DFT results

[r2SCAN+rVV10] h-W2N3: R(450 nm) = 41 %, R(550 nm) = 34 %, R(633 nm) = 34 %, R(650 nm) = 34 %
[r2SCAN+U+rVV10] RbCoRuCl6 [C2]: number of 3p electrons per chlorine atom in filled states = 5.5, band center ε_3p − E_VBM of occupied Cl states = -3.39 eV
[DFT-r2SCAN] MgAg8Sn2 [C2/m]: number of 4d electrons per silver atom in filled states = 9.9, centroid of the occupied Ag 4d PDOS (E_F = 0) = -5.12 eV, number of 5s electrons per tin atom in filled states = 1.7, centroid of the occupied Sn 5s PDOS (E_F = 0) = -7.30 eV, number of 5p electrons per tin atom in filled states = 3.1, centroid of the occupied Sn 5p PDOS (E_F = 0) = -3.45 eV
[DFT-r2SCAN] SrCa2F7 [C2/m]: max. atomic-sphere spin moment m_s = 0.55 μB
[DFT-HSE06] Rb2PoCl6 [Fm-3m]: calculated E_g (direct) = 4.21 eV, calculated band gap with SOC = 2.88 eV, calculated lowest direct energy gap with spin–orbit effects = 3.29 eV
[DFT-r2SCAN] Ca3Pt2Sn4 [C2/m]: ⟨q_Bader⟩(Ca) = 1.41 e, ⟨q_Bader⟩(Pt) = -1.48 e, ⟨q_Bader⟩(Sn) = -0.31 e
[DFT-r2SCAN] LaYAl [P-6m2]: net magnetization = 0.00 μ_B/atom
[DFT-r2SCAN] EuSc(BO3)2 [R-3]: valence band effective density of states N_v at 300 K = 6.7e+19 cm⁻³, energy separation to the next valence band of the same spin = 0.23 eV, splitting between the highest spin-up and highest spin-down valence states = 0.47 eV
[r2SCAN+rVV10] Mg2P2Se6 [C2/m]: B/G = 1.61, longitudinal acoustic velocity = 3.55 km s⁻¹, transverse sound velocity = 2.07 km s⁻¹, v_m = 2.30 km s⁻¹, Debye temperature (Θ_D) = 237 K, minimum lattice thermal conductivity = 0.51 W/(m·K)
[r2SCAN+U] Cu5Mn2O2(PO4)4 [C2]: ⟨q_Bader⟩(Cu) = 1.30 e, ⟨q_Bader⟩(Mn) = 1.92 e, ⟨q_Bader⟩(P) = 3.89 e, ⟨q_Bader⟩(O) = -1.44 e
[DFT-r2SCAN] SrMgPd2Ga2 [P-3m1]: unscreened intraband plasma energy = 5.57 eV, minimum principal-axis bare plasma energy ħω_p,min = 2.97 eV, lowest plasmon energy ħω_pl = 12.74 eV, LSPR quality factor −ε′/ε″ (λ = 633 nm) = 0.40, solar absorptance α_s (opaque) = 31 %, visible transmittance T_vis at a film thickness of 10 nm = 37 %
[r2SCAN+rVV10] Ba4Bi2S [I4/mmm]: B_0 = 30 GPa
[DFT-r2SCAN] Ca2AuGe2Si [Fmmm]: DOS at E_F with SOC = 0.15 per eV per atom
[DFT-r2SCAN] V2W2Mo5 [P-1]: B_0 = 267 GPa
[DFT-r2SCAN] FeCoNi4 [P2_1/m]: Ni–Ni nearest-neighbor distance = 2.44 Å, Co–Ni nearest-neighbor distance = 2.46 Å, Fe–Ni nearest-neighbor distance = 2.46 Å
[DFT-r2SCAN] NaCaTlPb [F-43m]: interband contribution to ε_2 at 3 eV = 2.5, interband contribution to ε_2 at 5 eV = 2.9
[DFT-r2SCAN] ScB4 [P4/mbm]: average imaginary part of the interband relative permittivity (800–2500 nm) = 26
[DFT-r2SCAN] VRhSb [F-43m]: magnitude of the V spin magnetic moment with spin-orbit coupling = 1.71 μB
[DFT-r2SCAN] Y2Co2Ga [C2/c]: elastic constant C44 = 32.6 GPa, elastic constant C55 = 41.3 GPa, elastic constant C66 = 30.3 GPa, elastic constant C15 = -14.2 GPa, elastic constant C25 = -0.8 GPa, elastic constant C35 = -4.2 GPa
[DFT-r2SCAN] Mg11Ni4Sn9 [Cmmm]: heat of formation = -0.15 eV atom⁻¹
[DFT-r2SCAN] Rh7Ga [Fm-3m]: ⟨q_Bader⟩(Rh) = -0.11 e, ⟨q_Bader⟩(Ga) = 0.74 e
[r2SCAN+rVV10] RbKHI3 [Cmcm]: number of 4p electrons per rubidium atom in filled states = 6.0, band center ε_4p − E_VBM of occupied Rb states = -9.88 eV, number of 3p electrons per potassium atom in filled states = 6.0, band center ε_3p − E_VBM of occupied K states = -12.57 eV, number of 1s electrons per hydrogen atom in filled states = 0.7, band center ε_1s − E_VBM of occupied H states = -4.74 eV
[DFT-r2SCAN] BaLu2S4 [Pnma]: electron density-of-states effective mass = 0.54 m_0, effective density of states in the conduction band at 300 K = 9.9e+18 cm⁻³, CB1–CB2 separation = 0.34 eV, hole effective mass = 0.90 m_0, m*_DOS,h = 1.3 m_0, valence band effective density of states N_v at 300 K = 3.7e+19 cm⁻³
[DFT-r2SCAN] Cu4Au [I4/m]: ⟨V_Bader⟩(Cu) = 11.4 Å³, ⟨V_Bader⟩(Au) = 18.1 Å³